Simulation summary

ordered In0.8Al0.2N in Cm by GFN1-xTB (tight binding) -> average volume per atom 16 Å³ per atom
MnNiSi in P6_3/mmc, pressure: 3 GPa by HSE06 -> calculated E_gap 0.0 eV
ordered Sn0.2Ge0.8Se0.6Te0.4 in I4mm by LDA -> electron band mass 0.17 m₀
Sn5Se7 in P-3m1, constrained to the Sn5Te7 lattice by r2SCAN+rVV10 -> average DOS within approximately ±0.4 eV of the Fermi level 0.386 states/eV per atom
Zn3Al2S5Se in R3, +2% biaxial strain in the (0001) plane by r2SCAN -> onset energy of strong light absorption (abs. coeff. 10/μm) 4.000 eV, reflectance R at λ = 589 nm 17.29 %, 589 nm refractive index 2.424, Im(ñ) at 589 nm 0.000, 193 nm refractive index 2.449, Im(ñ) at 193 nm 1.647
Li2BaSiSTeSe2 in Cm by PBEsol -> E_form -1.2 eV/atom
InAl3BN5 in R3m by mBJ -> electron band mass 0.44 m₀
InAlNSb in P2_1/m by LDA -> average DOS within approximately ±0.2 eV of the Fermi level 0.189 states/eV per atom
Z phase (TaCrN) by PBEsol -> bulk modulus K 325 GPa
La3Pd4Cd4 in Immm by SevenNet-0 (machine-learned potential) -> lowest zone-center optical phonon frequency (negative if imaginary) 37.73 cm⁻¹
SiSe2 in P-3m1, +2.25% biaxial strain parallel to (0001), zero out-of-plane strain by HSE06+D3 -> calculated E_gap 1.3 eV [experiment: unstrained SiSe2 (phase not stated): band gap = 2.4 eV]
In2TiFCl4 in P4/mmm by HSE06 -> calculated E_gap 1.9 eV